First-principles data

When interstitial H in amorphous In-W oxide (In:W = 5:1) (165-atom sample no. 4, Fermi level at the conduction band minimum, against ½H2) is calculated with HISS (remark: a learned potential made the glass; not checked against measurements; includes a lasting rearrangement of the glass), the formation energy at the most stable site (charge -1, as a hydroxyl beside two trapped electrons) is -0.76 eV.
We ran HISS on O-vacancy defect in a-In-Ga-Zn-O of metal composition In:Ga:Zn = 1:1:4 (atomic) (156-atom sample no. 4, Fermi level at the conduction band minimum, against ½O2) (remark: a learned potential made the glass; not checked against measurements; corrected for the glass's own relaxation) and found that its formation energy at the most stable site (charge +2) is 3.40 eV.
We ran HSE06 (relaxed in HSE06) on oxygen vacancy in amorphous In₂O₃ (180-atom sample no. 2, Fermi level at the conduction band minimum, against ½O2) (remark: a learned potential made the glass; not checked against measurements) and found that its formation energy at the most stable site (charge +2) is 0.73 eV.
When H interstitial in an amorphous In-Sn mixed oxide (In:Sn = 9:1 by moles of metal) (153-atom sample no. 1, Fermi level at the conduction band minimum, against ½H2) is calculated with HSE06 (relaxed in HSE06) (remark: a learned potential made the glass; not checked against measurements), the formation energy at the most stable site (charge +1) is -1.73 eV and the formation energy at the most stable site (charge -1, counting only the hydride at -1) is 1.43 eV.
When H interstitial in an amorphous In-Ga mixed oxide (In:Ga = 1:2 by moles of metal) (180-atom sample no. 8, Fermi level at the conduction band minimum, against ½H2) is calculated with HISS (remark: a learned potential made the glass; not checked against measurements), the formation energy at the most stable site (charge +1) is -0.96 eV and the formation energy at the most stable site (charge -1, counting only the hydride at -1) is 0.15 eV.
When H interstitial in an amorphous In-Mg mixed oxide (In:Mg = 5:1 by moles of metal) (145-atom sample no. 2, Fermi level at the conduction band minimum, against ½H2) is calculated with hybrid DFT (HSE06) (remark: a learned potential made the glass; not checked against measurements; includes a lasting rearrangement of the glass), the formation energy at the most stable site (charge -1, as a hydroxyl beside two trapped electrons) is 0.06 eV.
When interstitial H in amorphous In-Si-Zn oxide (In:Si:Zn = 3:1:2) (145-atom sample no. 2, Fermi level at the conduction band minimum, against ½H2) is calculated with DD-PBE0 (remark: a learned potential made the glass; not checked against measurements; includes a lasting rearrangement of the glass), the formation energy at the most stable site (charge -1, as a hydroxyl beside two trapped electrons) is -0.38 eV.